Computed values

Hg4ZnS4Te (space group Imm2) by DFT (r2SCAN) → ΔHf -0.33 eV per atom
AlB2-type NbB₂ (space group P6/mmm) by RPA@r2SCAN → ΔHf -0.74 eV per atom; vs experiment: formation enthalpy -60 kcal/mol (298 K)
K₃O₄Br (space group I4/mmm) by r2SCAN-L → ΔHf -1.09 eV per atom
Sb3AlPAs3 (space group R3m) by DFT (LDA) → ΔHf 0.11 eV per atom